Simulation summary

* trigonal BaMnRuO6 (space group P312): HSE06 computed smallest direct band-gap energy E_g,dir 1.36 eV
* orthorhombic Cs3US4 (space group Cmmm): HSE06 computed smallest direct band-gap energy E_g,dir 2.30 eV
* rhombohedral GaMo4S8: HSE06 computed smallest direct band-gap energy E_g,dir 1.10 eV
* CsCdVO4 (space group P21): r2SCAN computed smallest direct band-gap energy E_g,dir 3.70 eV